Simulation summary

HISS predicts that triclinic BaAu2SnSeS3 [#1] has a V/N of 28 Å³/atom.

SevenNet-0 (machine-learned potential) gives trigonal CsAsO2 [#152] a V/N of 22 Å³/atom.